crystal & case & functional & remark & result \\
\hline
CF2 adsorbed on Si(111), with one OH on each top Si atom & coverage 0.87 per nm², intact & r²SCAN+rVV10 & an idealized termination; at best metastable, as a reacted form is lower in r2SCAN+rVV10 & closest nonbonded contact between adsorbate C and surface H 1.92 Å; largest C-F bond length change, adsorbed minus free molecule -0.003 Å \\
CO adsorbed on AlN(10$\bar{1}$0) with one OH on each top Al and one H on each top N & coverage 1.08 per nm², intact & r²SCAN+rVV10 & the surface is metastable, as it has a lower form & closest nonbonded contact between adsorbate C and surface H 2.62 Å; largest C-O bond length change, adsorbed minus free molecule 0.000 Å \\